DFT results

two-atom system of uncharged Cl and Ni in free space, lowest electronic state located, positive if the negative end points away from Ni | scalar-relativistic r²SCAN | μ at 0.2 Å separation 0.92 D | μ at 0.25 Å separation 0.63 D | μ at 0.3 Å separation -4.14 D | μ at 0.35 Å separation -3.07 D | μ at 0.4 Å separation -2.97 D | μ at 0.45 Å separation -2.83 D
gaseous Hf(CH3CH(CH3)O)4 | ωB97X-D3(BJ) | electric dipole moment 0.88 D
two-atom system of uncharged C and K in free space, lowest electronic state located, positive if the negative end points away from K | scalar-relativistic r²SCAN | μ at 0.35 Å separation 0.61 D | μ at 0.4 Å separation 0.10 D | μ at 0.45 Å separation -0.74 D | μ at 0.5 Å separation -1.78 D | μ at 0.6 Å separation 0.44 D | μ at 0.7 Å separation 0.84 D
gaseous InMe2(iBu), name: isobutyldimethylindium | ωB97M-V without VV10//ωB97X-D3(BJ) | electric dipole moment 0.42 D